PBE predicts that BaP₂N₄ (No. 182) has a net moment of 0.0 μB/atom.
r2SCAN+rVV10 gives Cu₃K₄Cl₈ (No. 65) a net moment of 0.0 μB/atom.
r2SCAN+rVV10 predicts that Rb2AgI (R-3m) has a net moment of 0.0 μB/atom.
r2SCANh gives HgMgO₂ (No. 166) a net moment of 0.0 μB/atom.
PBE gives LuNbCS (R3m) a net moment of 0.0 μB/atom.
r2SCAN gives CeFeSi (I41md) a net moment of 0.5 μB/atom.
PBE predicts that SnTi₃N (No. 221) has a net moment of 0.4 μB/atom.
HSEsol gives PdBa₂O₂Cl₂ (No. 139) a net moment of 0.0 μB/atom.